CoPt$_8$ in No. 139 (under 5 GPa pressure) was studied in HSEsol, where its DOS within ~0.2 eV of E$_F$ equals 0.611 states/eV per atom, its spin polarization near E$_F$ equals 3.06 % and its maximum spin magnetic moment on a single atom equals 2.473 μ_B.